Simulation summary

| Formula | Case | Functional | Remark | Result |
|---|---|---|---|---|
| amorphous SiO2 with 4.1 OH per nm² | HfI4 adsorbed on a full inhibitor layer of bis(dimethylamino)dimethylsilane (bound by SiMe2(NMe2)2 + H* → SiC4H12N* + C2H7N; 2.1 per nm²), 1.45 nm² cell, gas at 10 Pa | transition-state theory on r2SCAN+rVV10 | not checked against measurements; one patch of a glass that a learned potential made; the slab has a lower form; with estimated vibrations | log10 θ_mol,eq (fractional, non-reactive) at 250 °C -8.2 |
| bare Mo(110) slab | tetrakis(dimethylamido)hafnium adsorbed on a full inhibitor layer of 3-hexyne (bound by hexyne → C6H9* + ½ H2; 3.3 per nm²), 1.54 nm² surface unit cell, gas-phase pressure of 10 Pa | transition-state theory on optB88-vdW//r2SCAN+rVV10 | not checked against measurements; with estimated vibrations | log10 θ_mol,eq (fractional, non-reactive) at 250 °C -7.3 |
| amorphous HfO2 with 6.7 OH per nm² | tetrakis(tert-butoxo)hafnium adsorbed on a full inhibitor layer of bis(dimethylamino)dimethylsilane (bound by SiMe2(NMe2)2 + H* → SiC4H12N* + C2H7N; 1.7 per nm²), 1.19 nm² cell, gas at 10 Pa | transition-state theory on HSE06-D3(BJ)//r2SCAN+rVV10 | not checked against measurements; crowded by its periodic images; one patch of a glass that a learned potential made; with estimated vibrations | log10 θ_mol,eq (fractional, non-reactive) at 250 °C -5.6 |
| bare Cu(111) slab | butylamine adsorbed, 0.88 nm² surface unit cell, gas-phase pressure of 10 Pa | transition-state theory on r2SCAN+rVV10 | - | log10 θ_mol,eq (fractional, non-reactive) at 250 °C -2.0 |
| amorphous Si3N4 with surface densities of 4.3 NH2 and 4.3 NH per nm² | bis(ethylcyclopentadienyl)ruthenium adsorbed on a full inhibitor layer of dichlorodimethylsilane (bound by SiMe2Cl2 + H* → SiC2H6Cl* + HCl; 2.6 per nm²), less one molecule per cell,, 1.16 nm² surface unit cell, gas-phase pressure of 10 Pa | transition-state theory on HSE06-D3(BJ)//r2SCAN+rVV10 | not checked against measurements; one patch of a glass that a learned potential made; the slab has a lower form; with estimated vibrations | log10 θ_mol,eq (fractional, non-reactive) at 250 °C -5.5 |
| amorphous WO3 with 4.1 × 10¹⁴ OH/cm² (model of W native oxide) | dichlorobis(cyclopentadienyl)hafnium adsorbed, 1.46 nm² surface unit cell, gas-phase pressure of 10 Pa | transition-state theory on optB88-vdW//r2SCAN+rVV10 | not checked against measurements; one patch of a glass that a learned potential made | log10 θ_mol,eq (fractional, non-reactive) at 250 °C -3.5 |
| bare W(110) slab | bis(tert-butylimido)bis(dimethylamido)molybdenum adsorbed on a full inhibitor layer of bis(dimethylamino)dimethylsilane (bound by SiMe2(NMe2)2 → SiC4H12N* + C2H6N*; 1.3 per nm²), 1.48 nm² surface unit cell, gas-phase pressure of 10 Pa | transition-state theory on r2SCAN+rVV10 | not checked against measurements; with estimated vibrations | log10 θ_mol,eq (fractional, non-reactive) at 250 °C -9.2 |
| amorphous Al2O3 with 7.2 OH per nm² | tricarbonyl(cycloheptatriene)molybdenum adsorbed, 1.11 nm² cell, gas at 10 Pa | transition-state theory on HSE06-D3(BJ)//r2SCAN+rVV10 | not checked against measurements; one patch of a glass that a learned potential made; the slab has a lower form | log10 θ_mol,eq (fractional, non-reactive) at 250 °C -4.3 |
| bare Ru(0001) slab | bis(ethylcyclopentadienyl)ruthenium adsorbed on a full inhibitor layer of butanal (bound by butanal → C4H7O* + ½ H2; 3.8 per nm²), 1.57 nm² surface unit cell, gas-phase pressure of 10 Pa | transition-state theory on optB88-vdW//r2SCAN+rVV10 | not checked against measurements; with estimated vibrations | log10 θ_mol,eq (fractional, non-reactive) at 250 °C -5.9 |
| clean C54-TiSi2(001) surface | tetrakis(dimethylamido)hafnium adsorbed on a full inhibitor layer of acetic acid (bound by AcOH → C2H3O2* + H*; 3.2 per nm²), 1.57 nm² surface unit cell, gas-phase pressure of 10 Pa | transition-state theory on r2SCAN+rVV10 | not checked against measurements; the slab has a lower form; with estimated vibrations | log10 θ_mol,eq (fractional, non-reactive) at 250 °C -7.3 |
| amorphous Ta2O5 with 4.7 OH per 100 Å² of surface | tetrakis(dimethylamido)hafnium adsorbed on a full inhibitor layer of aniline (bound by aniline + OH* → C6H6N* + H2O; 3.9 per nm²), less one molecule per cell,, 1.27 nm² surface unit cell, gas-phase pressure of 10 Pa | transition-state theory on optB88-vdW//r2SCAN+rVV10 | not checked against measurements; one patch of a glass that a learned potential made; the slab has a lower form; with estimated vibrations | log10 θ_mol,eq (fractional, non-reactive) at 250 °C -6.4 |
| bare TiN(100) | WCl5 adsorbed on a full inhibitor layer of aniline (bound by aniline → C6H6N* + ½ H2; 4.5 per nm²), 1.78 nm² cell, gas at 10 Pa | transition-state theory on rev-vdW-DF2//r2SCAN+rVV10 | not checked against measurements; its electronic state is in doubt; the adsorbed precursor is ionized, so this holds only at about one per cell; with estimated vibrations | log10 θ_mol,eq (fractional, non-reactive) at 400 °C -8.9 |